DFT results

Fe2Co3Pd (space group P4mm), on the lattice of Fe2Co3Ni
functional: r2SCAN+rVV10
density of states within about 0.2 eV of the Fermi level: 0.571 states/eV per atom
spin polarisation near the Fermi level: -52.87 %
largest spin moment on one atom: 2.908 μB

Pd₂AuZn₃ (space group P4/mmm), +0.5% (001) biaxial strain
functional: LDA (VWN)
calculated band gap: 0.00 eV

Li₂VI₃F (space group Immm)
functional: PBEsol+DMFT
largest lasting moment of a d shell in the paramagnet: 2.978 μB
largest instantaneous moment of a d shell: 3.039 μB

In₃Ga₃N₂P₂As₂ (space group P1)
functional: r2SCAN+SOC
density of states within about 0.4 eV of the Fermi level: 0.053 states/eV per atom